First-principles data

WC predicts that HfZr3Cr2N6 (P-3m1) has a density of states within about 0.4 eV of the Fermi level of 0.388 states/eV per atom, a spin polarisation near the Fermi level of 25.76 % and a largest spin moment on one atom of 2.179 μB.